At the HSE06 on a learned potential's paths level, zinc diffusion via vacancies in ordered Cd₀.₂₅Zn₀.₇₅Se in P-43m, no. 215 (ion charge: 2, path: the easiest) shows a migration barrier of 1.29 eV.

At the r2SCAN level, Mn migration by the interstitial mechanism in BN (zinc-blende, charge +2, unpaired electrons: 1) (remark: If the spin changes on the way, to 3 unpaired electrons, the barrier in r2SCAN could be as low as 2.72 eV; If the spin changes on the way, to 3 unpaired electrons, the barrier in HSE06 could be as low as 2.59 eV; this method missed its lab check) shows a migration barrier (in all three dimensions) of 2.83 eV.

At the r2SCAN level, Pt migration by the vacancy mechanism in TiSi2 in Fddd (C54, on Ti's site, paired with a vacancy of Ti) shows a migration barrier (along [0 1 1]) of 4.44 eV, a top of the highest hop in which the guest moves of 2.30 eV and a upper bound on the migration barrier (in all three dimensions) of 4.42 eV.

At the RPA+ on HSE06's orbitals level, Co migration by the interstitial mechanism in GaN (wurtzite, charge +2, unpaired electrons: 3) (remark: this method missed its lab check) shows a migration barrier (within the (0 0 1) plane) of 1.38 eV.

According to r2SCAN, migration of the hydrogen interstitial in Al in Fm-3m, no. 225 (fcc) has a migration barrier (in all three dimensions) of 0.21 eV.

According to r2SCAN, H migration by the interstitial mechanism in W in Im-3m (bcc) has a migration barrier (in all three dimensions) of 0.22 eV.

According to RPA+ on HSE06's orbitals, Hf migration by the interstitial mechanism in SiC (3C, charge +4) (remark: r2SCAN's value in the smaller cell, where this and the later corrections are taken, differs from the larger cell's by 0.23 eV; HSE06's own value at that k-point differs by 0.38 eV from that with the cell's usual sampling, so the defect's levels disperse or its state differs; this method missed its lab check) has a migration barrier (in all three dimensions) of 2.36 eV.

At the HSE06 level, migration of the platinum interstitial in ordered In₀.₅Ga₀.₅As (ordered zinc-blende, singly positive, unpaired electrons: 1) (remark: The search reached its limit of time before it had tried every likely hop, so a lower path is likelier than usual) shows a migration barrier (at least along [1 -1 0]) of 0.72 eV.

According to RPA+ on r2SCAN's orbitals, Ru migration by the interstitial mechanism in InP (zinc-blende, charge +1, unpaired electrons: 3) (remark: The search reached its limit of time before it had tried every likely hop, so a lower path is likelier than usual) has a migration barrier (in all three dimensions) of 0.56 eV.

According to HSE06, migration of the zirconium interstitial in Ge (diamond-cubic, doubly positive, unpaired electrons: 2) has a migration barrier (in all three dimensions) of 1.67 eV.

At the r2SCAN level, migration of the arsenic interstitial in N₄Si₃ in P6₃/m, no. 176 (β-phase, singly positive) shows a migration barrier (along [0 0 1]) of 0.01 eV.

According to RPA+ on r2SCAN's orbitals, diffusion of tellurium-site chlorine via tellurium vacancies in TeZn (zinc-blende, singly positive) (remark: this method missed its lab check) has a migration barrier (in all three dimensions) of 2.09 eV.

At the r2SCAN on a learned potential's paths level, migration of the copper interstitial in ordered Mg₀.₈Zn₀.₂Cu in P4/mmm, no. 123 (path: the easiest) shows a migration barrier of 0.14 eV.

At the r2SCAN level, migration of the bromine interstitial in O₃SrTi in I4/mcm, no. 140 (tetragonal, singly positive) (remark: The lowest form's or the saddle's largest moves, in the smaller cell and then in HSE06, add up to over 0.8 Å, so HSE06's value is less sure) shows a migration barrier (in all three dimensions) of 1.20 eV.

According to RPA+ on HSE06's orbitals, migration of the tin interstitial in ordered Si₀.₅Ge₀.₅ (ordered zinc-blende, net charge 0) has a migration barrier (in all three dimensions) of 1.12 eV.

At the r2SCAN level, migration of the chlorine interstitial in GaP in F-43m, no. 216 (zinc-blende, singly negative) shows a migration barrier (in all three dimensions) of 0.64 eV.

At the r2SCAN level, diffusion of oxygen-site chlorine via oxygen vacancies in Ga₂O₃ in C2/m, no. 12 (β-phase, singly positive) shows a migration barrier (along [0 1 0]) of 3.76 eV, a top of the highest hop in which the guest moves of 3.14 eV, a upper bound on the migration barrier (within the (0 0 1) plane) of 4.29 eV and a upper bound on the migration barrier (in all three dimensions) of 4.33 eV.

According to HSE06 on a learned potential's paths, N migration by the vacancy mechanism in MgGa2SnN4 in I-42m (charge: -3, path: the easiest) has a migration barrier of 1.29 eV.

At the RPA+ on r2SCAN's orbitals level, migration of the lanthanum interstitial in O₂Zr (monoclinic, triply positive) (remark: this method missed its lab check) shows a migration barrier (along [1 -1 0]) of 2.15 eV.

At the r2SCAN on a learned potential's paths level, strontium diffusion via vacancies in CuO₃Sr₂ in Immm, no. 71 (ion charge: 2, path: the easiest) shows a migration barrier of 1.42 eV.

At the r2SCAN on a learned potential's paths level, zinc diffusion via vacancies in wurtzite-derived MoN₄Zn₃ (ion charge: 2, path: the easiest) shows a migration barrier of 1.22 eV.

According to r2SCAN, diffusion of oxygen-site chlorine via oxygen vacancies in Al₂O₃ (θ-phase, singly positive) (remark: At the highest saddle the closed shell isn't the lowest electronic state; this method missed its lab check) has a migration barrier (along [0 1 0]) of 4.58 eV.

According to r2SCAN on a learned potential's paths, calcium diffusion via vacancies in B₁₀CaLa₂O₁₉ in C2, no. 5 (ion charge: 2, path: the easiest) has a migration barrier of 3.30 eV.

According to RPA+ on HSE06's orbitals, migration of the tungsten interstitial in HfO₂ (monoclinic, doubly positive) (remark: The program warned of excitonic_instability at the lowest form or on the highest hop, so an electronic state may not be the lowest; At the highest saddle the closed shell isn't the lowest electronic state; If the spin changes on the way, to 2 unpaired electrons, the barrier in r2SCAN could be as low as 2.65 eV; If the spin changes on the way, to 2 unpaired electrons, the barrier in HSE06 could be as low as 2.78 eV; this method missed its lab check) has a migration barrier (along [1 0 1]) of 3.37 eV.